First-principles data

ordered YSc₀.₅In₀.₅N₂ [#65] / HSE06 hybrid DFT / computed direct band gap: 1.909 eV